Simulation summary

formula & symmetry & system & method & remark & surface energy [J/m2] \\
\hline
Al$_3$PdCa$_3$Ge$_2$ & P$\bar{6}$2m & (10$\bar{1}$0) slab, 18.0-Å-thick slab & WC & doubtful: it includes the strain energy of another functional's geometry & 1.19 \\
AuBi2Te & R-3m, no. 166 & (11-20) surface, 4.2 Å slab & PET-OMat-S (machine-learned potential) & - & 0.22 \\
anti-CdCl2-type caesium oxide & - & (11$\bar{2}$0) slab, 6.2-Å-thick slab & DFT-r2SCAN & - & 0.25 \\
CdNaSbS$_3$ & C2/c & (001) slab, 16.5-Å-thick slab & DFT-PBEsol & - & 0.14 \\
aluminum nitride (AlN) & P4$_2$/mnm & (110) slab, 16.8-Å-thick slab & AM05 & doubtful: it includes the strain energy of another functional's geometry & 2.68 \\
Ga$_2$Pt$_2$Ca & I4/mmm & (100) slab, 4.1-Å-thick slab & DFT-PBEsol & - & 1.16 \\
Sc3BiTe2 & I4/mmm & (100) surface, 8.3 Å film & PET-OMAD-S (machine-learned potential) & - & 0.82 \\
germanium ditelluride (GeTe$_2$) & I$\bar{4}$2d & (110) slab, 6.2-Å-thick slab & PET-OMAD-S (machine-learned potential) & - & 0.21 \\
SnLiCsCl$_6$ & P312 & (11$\bar{2}$0) slab, 9.8-Å-thick slab & DFT-PBEsol & - & 0.22 \\
TaTi$_2$Si$_2$ & P4/mbm & (101) slab, 9.0-Å-thick slab & rev-vdW-DF2 & doubtful: it includes the strain energy of another functional's geometry & 2.76 \\
Ru$_3$Nb$_5$ & P4/mmm & (110) slab, 6.7-Å-thick slab & WC & doubtful: it includes the strain energy of another functional's geometry & 2.52 \\
ZrCu$_2$Te$_3$ & C2/m & (001) slab, 21.4-Å-thick slab & DFT-PBEsol & - & 0.39 \\
Nb4CrN5 & I4/m & (100) surface, 10.3 Å film & DFT-HSE06 & doubtful: it includes the strain energy of another functional's geometry & 1.83 \\
Ni$_3$Sc$_2$Si & P6$_3$/mmc & (10$\bar{1}$0) slab, 8.6-Å-thick slab & r2SCAN+rVV10 & - & 2.22 \\
NbPtAu & Cmcm & (001) surface, 6.9 Å film & MS1 & doubtful: it includes the strain energy of another functional's geometry & 2.12 \\
Y$_2$SSe$_2$ & Immm & (010) slab, 5.6-Å-thick slab & mBEEF & doubtful: it includes the strain energy of another functional's geometry & 0.35 \\
In2Sn5 & Immm & (100) surface, 8.5 Å film & GAM & doubtful: it includes the strain energy of another functional's geometry & 0.36 \\
AlGa$_3$SeTe$_5$ & Cm & (010) slab, 4.1-Å-thick slab & DFT-r2SCAN & - & 0.26 \\
YNi2B2C & I4/mmm & (100) surface, 5.3 Å film & DFT (LDA) & doubtful: it includes the strain energy of another functional's geometry & 2.62 \\
RhY$_3$ & Pnma & (100) slab, 3.5-Å-thick slab & DFT-PBEsol & - & 1.35 \\
Pt$_3$Co & P4/mmm & (110) slab, 7.7-Å-thick slab & PET-OMat-S (machine-learned potential) & - & 2.07 \\
NiMoSi & Pnma & (100) slab, 11.9-Å-thick slab & PET-OMat-S (machine-learned potential) & - & 2.90 \\
Zn$_3$Mg$_2$SSe$_4$ & Cm & (010) slab, 4.0-Å-thick slab & DFT-HSE06 & - & 0.34 \\
Ti3Ru2 & P4/mmm & (110) surface, 4.3 Å film & HSE12 & doubtful: it includes the strain energy of another functional's geometry & 2.56 \\